DFT results

At the ωB97M-V/SMD//B3LYP-D4 level, the aqueous cleavage of the Zr-O bond of ZrF3-OZr(OH)3 (a cluster model of ZrO2) by HF2⁻ (3 further explicit waters, etchant at 1 mol/L, a path on which the metal first binds the new group) (remark: this method missed its lab check; the metal has fewer neighbors than in many solids, so may react far more easily than its film; the metal may hold too few waters; ωB97M-V's barriers on metals are below measured ones; forms with a further bridge, which can be much lower, were left out) shows a contribution of the gas-phase electronic energy to Δ‡G at T = 25 °C of 30.6 kJ/mol, a solvation part of ΔG_act (continuum model, T = 25 °C) of 20.2 kJ/mol, a zero-point component ΔE_ZPE of the Gibbs activation energy at 25 °C of -3.1 kJ/mol, a ΔH_therm contribution to ΔG‡(25 °C) of -2.0 kJ/mol and an entropic contribution (−TΔS‡) to the Gibbs free energy of activation at 25 °C of 4.2 kJ/mol.
According to ωB97M-V/SMD//B3LYP-D4, the aqueous cleavage of the Si-H bond of Si-H at a corner of a ten-atom cage cut from silicon and capped with H, as on a (111) face (a cluster model of silicon) by OH⁻ (3 further explicit waters, etchant at 1 mol/L, associative path) (remark: this method missed its lab check) has a contribution of the gas-phase electronic energy to Δ‡G at T = 25 °C of -52.8 kJ/mol, a solvation part of ΔG_act (continuum model, T = 25 °C) of 94.6 kJ/mol, a zero-point component ΔE_ZPE of the Gibbs activation energy at 25 °C of -1.3 kJ/mol, a ΔH_therm contribution to ΔG‡(25 °C) of -1.5 kJ/mol and an entropic contribution (−TΔS‡) to the Gibbs free energy of activation at 25 °C of 59.5 kJ/mol.
At the ωB97M-V/SMD//B3LYP-D4 level, the aqueous cleavage of the Si-O bond of Si(CH=CH2)(OH)2-OSiH3 (a cluster model of a low-k film or a silane's monolayer) by acid hydrolysis with H3O⁺ (3 further explicit waters, etchant at 1 mol/L, associative path) (remark: this method missed its lab check; a structure keeps a stray imaginary mode; probably too high, as the hydronium must stay beside the bond) shows a contribution of the gas-phase electronic energy to Δ‡G at T = 25 °C of -24.8 kJ/mol, a solvation part of ΔG_act (continuum model, T = 25 °C) of 48.8 kJ/mol, a zero-point component ΔE_ZPE of the Gibbs activation energy at 25 °C of 5.0 kJ/mol, a ΔH_therm contribution to ΔG‡(25 °C) of -5.0 kJ/mol and an entropic contribution (−TΔS‡) to the Gibbs free energy of activation at 25 °C of 64.2 kJ/mol.
At the ωB97M-V/SMD//B3LYP-D4 level, the aqueous cleavage of the Si-Cl bond of Si(SiH3)3-Cl (a cluster model of silicon after a halogen's etch) by F⁻ (no further explicit waters, etchant at 1 mol/L, direct path with no adduct) (remark: this method missed its lab check; rough, as its top isn't a saddle; with so few waters the separated reactants lie too high, so the etchant seems too reactive) shows a contribution of the gas-phase electronic energy to Δ‡G at T = 25 °C of -107.3 kJ/mol, a solvation part of ΔG_act (continuum model, T = 25 °C) of 98.7 kJ/mol, a zero-point component ΔE_ZPE of the Gibbs activation energy at 25 °C of 2.4 kJ/mol, a ΔH_therm contribution to ΔG‡(25 °C) of -0.8 kJ/mol and an entropic contribution (−TΔS‡) to the Gibbs free energy of activation at 25 °C of 26.1 kJ/mol.
At the ωB97M-V/SMD//B3LYP-D4 level, the wet-etch step in which aqueous HF cleaves the Si-Si bond of the SiH(GeH3)(SiH3)-SiH3 cluster representing SiGe (3 further explicit waters, etchant at 1 mol/L, associative path) (remark: this method missed its lab check) shows a contribution of the gas-phase electronic energy to Δ‡G at T = 25 °C of 126.1 kJ/mol, a solvation part of ΔG_act (continuum model, T = 25 °C) of -44.2 kJ/mol, a zero-point component ΔE_ZPE of the Gibbs activation energy at 25 °C of -6.9 kJ/mol, a ΔH_therm contribution to ΔG‡(25 °C) of 4.1 kJ/mol and an entropic contribution (−TΔS‡) to the Gibbs free energy of activation at 25 °C of 41.9 kJ/mol.
According to ωB97M-V/SMD//B3LYP-D4, the aqueous cleavage of the Zr-O bond of Zr(OH)2F-OZr(OH)3 (a cluster model of ZrO2) by acid hydrolysis with H3O⁺ (3 further explicit waters, etchant at 1 mol/L, hydrolysis) (remark: this method missed its lab check; the metal has fewer neighbors than in many solids, so may react far more easily than its film; the metal may hold too few waters; ωB97M-V's barriers on metals are below measured ones; forms with a further bridge, which can be much lower, were left out) has a contribution of the gas-phase electronic energy to Δ‡G at T = 25 °C of 52.7 kJ/mol, a solvation part of ΔG_act (continuum model, T = 25 °C) of 6.9 kJ/mol, a zero-point component ΔE_ZPE of the Gibbs activation energy at 25 °C of -2.6 kJ/mol, a ΔH_therm contribution to ΔG‡(25 °C) of -3.3 kJ/mol and an entropic contribution (−TΔS‡) to the Gibbs free energy of activation at 25 °C of 7.2 kJ/mol.
According to ωB97M-V/SMD//B3LYP-D4, the cleavage of the Si-O bond in the hydrogen silsesquioxane model cluster SiH2(OSiH3)-OSiH3 by aqueous HF2⁻ (3 further explicit waters, etchant at 1 mol/L, associative path) (remark: this method missed its lab check) has a contribution of the gas-phase electronic energy to Δ‡G at T = 25 °C of -53.8 kJ/mol, a solvation part of ΔG_act (continuum model, T = 25 °C) of 35.1 kJ/mol, a zero-point component ΔE_ZPE of the Gibbs activation energy at 25 °C of 9.7 kJ/mol, a ΔH_therm contribution to ΔG‡(25 °C) of 1.5 kJ/mol and an entropic contribution (−TΔS‡) to the Gibbs free energy of activation at 25 °C of 51.3 kJ/mol.
According to ωB97M-V/SMD//B3LYP-D4, the aqueous cleavage of the Zr-O bond of Zr(OH)2F-OZr(OH)3 (a cluster model of ZrO2) by HCl (3 further explicit waters, etchant at 1 mol/L, its parts already together, a path on which the metal first binds the new group) (remark: this method missed its lab check; the metal has fewer neighbors than in many solids, so may react far more easily than its film; the metal may hold too few waters; ωB97M-V's barriers on metals are below measured ones; forms with a further bridge, which can be much lower, were left out) has a contribution of the gas-phase electronic energy to Δ‡G at T = 25 °C of 64.7 kJ/mol, a solvation part of ΔG_act (continuum model, T = 25 °C) of -9.9 kJ/mol, a zero-point component ΔE_ZPE of the Gibbs activation energy at 25 °C of -2.9 kJ/mol, a ΔH_therm contribution to ΔG‡(25 °C) of -2.0 kJ/mol and an entropic contribution (−TΔS‡) to the Gibbs free energy of activation at 25 °C of 3.9 kJ/mol.
At the ωB97M-V/SMD//B3LYP-D4 level, the aqueous cleavage of the Si-H bond of Si(AsH2)(SiH3)(OH)-H (a cluster model of silicon with arsenic) by HF (3 further explicit waters, etchant at 1 mol/L, associative path) (remark: this method missed its lab check) shows a contribution of the gas-phase electronic energy to Δ‡G at T = 25 °C of 13.3 kJ/mol, a solvation part of ΔG_act (continuum model, T = 25 °C) of 8.0 kJ/mol, a zero-point component ΔE_ZPE of the Gibbs activation energy at 25 °C of -3.9 kJ/mol, a ΔH_therm contribution to ΔG‡(25 °C) of 0.6 kJ/mol and an entropic contribution (−TΔS‡) to the Gibbs free energy of activation at 25 °C of 48.9 kJ/mol.
At the ωB97M-V/SMD//B3LYP-D4 level, the aqueous cleavage of the Si-O bond of Si(OH)3-OH by OH⁻ (3 further explicit waters, etchant at 1 mol/L, associative path) (remark: this method missed its lab check) shows a contribution of the gas-phase electronic energy to Δ‡G at T = 25 °C of 37.6 kJ/mol, a solvation part of ΔG_act (continuum model, T = 25 °C) of 12.8 kJ/mol, a zero-point component ΔE_ZPE of the Gibbs activation energy at 25 °C of -3.0 kJ/mol, a ΔH_therm contribution to ΔG‡(25 °C) of -1.5 kJ/mol and an entropic contribution (−TΔS‡) to the Gibbs free energy of activation at 25 °C of 3.5 kJ/mol.
At the ωB97M-V/SMD//B3LYP-D4 level, the aqueous cleavage of the Si-O bond of Si(CH2Cl)(OH)2-OSiH3 (a cluster model of a low-k film or a silane's monolayer) by HF2⁻ (3 further explicit waters, etchant at 1 mol/L, associative path) (remark: this method missed its lab check) shows a contribution of the gas-phase electronic energy to Δ‡G at T = 25 °C of -98.5 kJ/mol, a solvation part of ΔG_act (continuum model, T = 25 °C) of 73.0 kJ/mol, a zero-point component ΔE_ZPE of the Gibbs activation energy at 25 °C of 18.3 kJ/mol, a ΔH_therm contribution to ΔG‡(25 °C) of -3.1 kJ/mol and an entropic contribution (−TΔS‡) to the Gibbs free energy of activation at 25 °C of 62.2 kJ/mol.
At the ωB97M-V/SMD//B3LYP-D4 level, Si-N bond scission by aqueous HCl in Si(OH)3-NHSiH3 (a model cluster for Si3N4) (3 further explicit waters, etchant at 1 mol/L, its parts already together, associative path) (remark: this method missed its lab check; ωB97M-V's Si-N barriers are far below those from measured etch rates) shows a contribution of the gas-phase electronic energy to Δ‡G at T = 25 °C of 69.6 kJ/mol, a solvation part of ΔG_act (continuum model, T = 25 °C) of -28.6 kJ/mol, a zero-point component ΔE_ZPE of the Gibbs activation energy at 25 °C of 0.2 kJ/mol, a ΔH_therm contribution to ΔG‡(25 °C) of -1.1 kJ/mol and an entropic contribution (−TΔS‡) to the Gibbs free energy of activation at 25 °C of 3.9 kJ/mol.